1. Ga8Te5Se2S [Pm]: r²SCAN+D3(BJ) density 5.142 g/cm³, mean distance to the nearest neighbour 2.488 Å, lattice constant a 6.787 Å, lattice constant b 3.940 Å, lattice constant c 16.74 Å, β of the conventional cell 90.86 °
2. Ru6CuRhAl16 [C2/m]: r²SCAN density 6.055 g/cm³, mean distance to the nearest neighbour 2.571 Å, lattice constant a 9.904 Å, lattice constant b 8.408 Å, lattice constant c 8.863 Å, β of the conventional cell 116.5 °
3. Ga3CuAsPTe2 [I2_12_12_1]: HSE06 density 5.388 g/cm³, mean distance to the nearest neighbour 2.470 Å, lattice constant a 5.759 Å, lattice constant b 5.761 Å, lattice constant c 23.55 Å, mean distance from As to its 4 nearest neighbours 2.481 Å
4. Ge2SbTe3 [P2_1/m]: r²SCAN+rVV10 density 5.926 g/cm³, mean distance to the nearest neighbour 2.748 Å, lattice constant a 8.611 Å, lattice constant b 3.976 Å, lattice constant c 10.64 Å, β of the conventional cell 91.16 °